According to DFT-HSE06, Cd3P2O8 in #2 has a Θ_D (elastic) of 284.7 K.

According to RPA@r2SCAN, MgIn2SnN4 in #121 has a heat of formation of -0.2 eV/atom.

At the r2SCAN+rVV10 level, WTa2S2Se2Te2 in #156 shows a heat of formation of -0.7 eV/atom.

According to DFT-PBEsol, La6Al2NO in #225 (-3% biaxial strain in the (110) plane, other dimensions held) (remark: doubtful) has a DOS within ~0.2 eV of E_F of 0.445 states/eV per atom.

According to PET-OMAD-S (machine-learned potential), MgCdSn2Sb4 in I-4 has a bulk modulus K of 44 GPa.

At the DFT-r2SCAN level, Fe2CoPd3Ni2 in #160 (at 1.5 GPa) shows a volumetric change of -0.778 %.

At the PET-OMAD-S (machine-learned potential) level, CaPdO3 in #186 shows an average volume per atom of 13 Å³/atom.

According to MACE-MPA-0 (machine-learned potential), Sc5In3 in #193 has a heat of formation of -0.4 eV/atom.

According to HISS, Au2BiSe in R-3m has a calculated band gap of 0.0 eV.

At the DFT-PBEsol level, YHfTaO6 in #163 shows a second-order elastic constant C33 of 170.4 GPa, a second-order elastic constant C44 of 80.23 GPa, a Poisson's ratio (Hill) of 0.296, a longitudinal wave velocity of the polycrystalline aggregate of 5.818 km/s, a speed of sound (shear waves, polycrystal) of 3.133 km/s and a Θ_D (elastic) of 443.1 K.

According to PET-MAD-S 1.6 (machine-learned potential), TiRh4Zn2Ge in P4/mmm has a second-order elastic constant C44 of 81.18 GPa, a Poisson's ratio (Hill) of 0.328, a longitudinal wave velocity of the polycrystalline aggregate of 5.235 km/s, a speed of sound (shear waves, polycrystal) of 2.651 km/s and a Θ_D (elastic) of 369.6 K.

According to r2SCAN-L, CsCl-type CoSi in Pm-3m (-4.5% biaxial strain in the (001) plane, other dimensions held) has a magnetic moment of 0.3 Bohr magnetons per atom.